{"compound": "Ag2CaBaAs2", "space_group": "P-3m1, No. 164", "system": "-2% (11-20) biaxial strain", "method": "r2SCAN+SOC", "energy relative to the unstrained cell [meV/atom]": 6.970, "mean in-plane stress, positive in tension [GPa]": -2.334}
{"compound": "gamma-H4NBr", "space_group": "P4/nmm", "system": "+1.5% uniaxial strain along [100], other dimensions held", "method": "PET-OMAD-S+D3(BJ) (machine-learned potential)", "energy relative to the unstrained cell [meV/atom]": 0.222, "uniaxial stress, positive in tension [GPa]": 0.411}
{"compound": "β-cristobalite silicon(IV) oxide", "space_group": "I-42d, No. 122", "system": "+4.5% (110) biaxial strain", "method": "r2SCAN+D3(BJ)", "energy relative to the unstrained cell [meV/atom]": 16.56, "mean in-plane stress, positive in tension [GPa]": 3.941}
{"compound": "GeSi2", "space_group": "P3m1, No. 156", "system": "-1.2% strain applied along the [0001] axis", "method": "GFN1-xTB (tight binding)", "energy relative to the unstrained cell [meV/atom]": 1.341, "uniaxial stress, positive in tension [GPa]": -1.570}
{"compound": "ZrCa6Se8", "space_group": "Fm-3m, No. 225", "system": "+2.4% (111) biaxial strain", "method": "GGA-PBEsol", "energy relative to the unstrained cell [meV/atom]": 7.593, "mean in-plane stress, positive in tension [GPa]": 1.868}
{"compound": "chalcopyrite ZnSnP2", "space_group": "I-42d", "system": "+1.6% uniaxial strain along [001]", "method": "GGA-PBEsol", "energy relative to the unstrained cell [meV/atom]": 1.340, "uniaxial stress, positive in tension [GPa]": 1.219}
{"compound": "CdBaOPo", "space_group": "P63mc, No. 186", "system": "+2.25% (10-10) biaxial strain", "method": "PET-MAD-S 1.6 (machine-learned potential)", "energy relative to the unstrained cell [meV/atom]": 5.902, "mean in-plane stress, positive in tension [GPa]": 1.403}
{"compound": "PbCa3F8", "space_group": "Pm-3m, No. 221", "system": "(001) biaxial strain, ε∥ = +1.6%, ε⊥ = 0", "method": "r²SCAN", "energy relative to the unstrained cell [meV/atom]": 4.509, "mean in-plane stress, positive in tension [GPa]": 3.030}
{"compound": "ZnCu2SiSSe3", "space_group": "Cm, No. 8", "system": "-0.8% (001) biaxial strain", "method": "r2SCAN+D3(BJ)", "energy relative to the unstrained cell [meV/atom]": 0.753, "mean in-plane stress, positive in tension [GPa]": -0.757}
{"compound": "HfSnO3", "space_group": "R3m, No. 160", "system": "(0001) biaxial strain, ε∥ = -4.5%, ε⊥ = 0", "method": "GGA-PBEsol", "energy relative to the unstrained cell [meV/atom]": 75.30, "mean in-plane stress, positive in tension [GPa]": -20.48}
{"compound": "alpha-strontium metasilicate", "space_group": "C2/c, No. 15", "system": "+1.6% (100) biaxial strain", "method": "GGA-PBEsol", "energy relative to the unstrained cell [meV/atom]": 3.538, "mean in-plane stress, positive in tension [GPa]": 2.347}
{"compound": "lithium hydride (LiH)", "space_group": "R3m, No. 160", "system": "-1.5% (0001) biaxial strain", "method": "rev-vdW-DF2", "energy relative to the unstrained cell [meV/atom]": 1.287, "mean in-plane stress, positive in tension [GPa]": -1.720}
{"compound": "SnAg2MgTe4", "space_group": "I-4, No. 82", "system": "+1.2% strain applied along the [100] axis", "method": "r²SCAN", "energy relative to the unstrained cell [meV/atom]": 0.341, "uniaxial stress, positive in tension [GPa]": 0.273}
{"compound": "CdZn5SSe5", "space_group": "Cm", "system": "+3.6% shear strain between [001] and [010]", "method": "LDA", "energy relative to the unstrained cell [meV/atom]": 2.243, "shear stress [GPa]": 0.901}
{"compound": "wurtzite carborundum", "system": "-1.6% strain applied along the [1-100] axis", "method": "PET-OMat-S (machine-learned potential)", "energy relative to the unstrained cell [meV/atom]": 3.944, "uniaxial stress, positive in tension [GPa]": -7.553}
{"compound": "Bi2SrO4", "space_group": "C2/m, No. 12", "system": "+2% strain along the [001] axis, no transverse cell relaxation", "method": "PET-MAD-S 1.6+D3(BJ) (machine-learned potential)", "energy relative to the unstrained cell [meV/atom]": 1.081, "uniaxial stress, positive in tension [GPa]": 0.895}
{"compound": "3R-CuYO2", "system": "+2% strain applied along the [11-20] axis", "method": "LDA", "energy relative to the unstrained cell [meV/atom]": 2.808, "uniaxial stress, positive in tension [GPa]": 3.006}
{"compound": "AlB3N4", "space_group": "P-43m, No. 215", "system": "-0.5% strain applied along the [110] axis", "method": "GGA-PBEsol", "energy relative to the unstrained cell [meV/atom]": 0.346, "uniaxial stress, positive in tension [GPa]": -3.043}
{"compound": "chalcopyrite magnesium germanium diphosphide", "system": "+1% (100) biaxial strain", "method": "r2SCAN+D3(BJ)-ATM", "energy relative to the unstrained cell [meV/atom]": 1.407, "mean in-plane stress, positive in tension [GPa]": 1.023}
{"compound": "B2PAs", "space_group": "Pmc21, No. 26", "system": "+1.2% (001) biaxial strain", "method": "r2SCAN-L", "energy relative to the unstrained cell [meV/atom]": 4.433, "mean in-plane stress, positive in tension [GPa]": 4.782}
{"compound": "antifluorite magnesium methanide", "system": "(001) biaxial strain, ε∥ = +3%, ε⊥ = 0", "method": "SevenNet-0+D3(BJ) (machine-learned potential)", "energy relative to the unstrained cell [meV/atom]": 23.80, "mean in-plane stress, positive in tension [GPa]": 9.184}
{"compound": "zinc-blende CdSe", "space_group": "F-43m", "system": "+3% uniaxial strain along [111], other dimensions held", "method": "SevenNet-0 (machine-learned potential)", "energy relative to the unstrained cell [meV/atom]": 5.592, "uniaxial stress, positive in tension [GPa]": 1.953}
{"compound": "PdLaSi", "space_group": "P-6m2, No. 187", "system": "-1.2% strain applied along the [1-100] axis", "method": "PET-MAD-S 1.6 (machine-learned potential)", "energy relative to the unstrained cell [meV/atom]": 0.600, "uniaxial stress, positive in tension [GPa]": -0.778}
{"compound": "MgK2GeSe4", "space_group": "I-42m, No. 121", "system": "+2.4% (110) biaxial strain", "method": "GGA-PBEsol", "energy relative to the unstrained cell [meV/atom]": 4.866, "mean in-plane stress, positive in tension [GPa]": 1.198}
{"compound": "Ga2In3P4Sb", "space_group": "R3m, No. 160", "system": "+1.6% (0001) biaxial strain", "method": "GFN1-xTB (tight binding)", "energy relative to the unstrained cell [meV/atom]": 4.270, "mean in-plane stress, positive in tension [GPa]": 1.638}
{"compound": "AlNi2Pd", "space_group": "P4/mmm, No. 123", "system": "-1.5% strain along the [001] axis, no transverse cell relaxation", "method": "PET-OMat-S (machine-learned potential)", "energy relative to the unstrained cell [meV/atom]": 2.091, "uniaxial stress, positive in tension [GPa]": -3.666}
{"compound": "KRb2CsH4", "space_group": "P4/mmm, No. 123", "system": "-3% (001) biaxial strain", "method": "N12", "energy relative to the unstrained cell [meV/atom]": 5.285, "mean in-plane stress, positive in tension [GPa]": -0.981}
{"compound": "ZnMg3O4", "space_group": "Pm-3m, No. 221", "system": "-3% strain applied along the [111] axis", "method": "GGA-PBEsol", "energy relative to the unstrained cell [meV/atom]": 8.505, "uniaxial stress, positive in tension [GPa]": -9.049}
{"compound": "Al2Ga5P3Sb4", "space_group": "R3m, No. 160", "system": "+3% (0001) biaxial strain", "method": "GGA-PBEsol", "energy relative to the unstrained cell [meV/atom]": 17.79, "mean in-plane stress, positive in tension [GPa]": 3.628}
{"compound": "B4N3P", "space_group": "Cm, No. 8", "system": "-0.5% (001) biaxial strain", "method": "r²SCAN", "energy relative to the unstrained cell [meV/atom]": 0.939, "mean in-plane stress, positive in tension [GPa]": -3.655}
{"compound": "Zn3CdSe3Te", "space_group": "P3m1, No. 156", "system": "+0.75% strain applied along the [11-20] axis", "method": "SevenNet-0 (machine-learned potential)", "energy relative to the unstrained cell [meV/atom]": 0.157, "uniaxial stress, positive in tension [GPa]": 0.257}
{"compound": "LaCsTe2", "space_group": "R3m, No. 160", "system": "-1.2% strain applied along the [11-20] axis", "method": "MACE-MPA-0+D3(BJ) (machine-learned potential)", "energy relative to the unstrained cell [meV/atom]": 0.677, "uniaxial stress, positive in tension [GPa]": -0.423}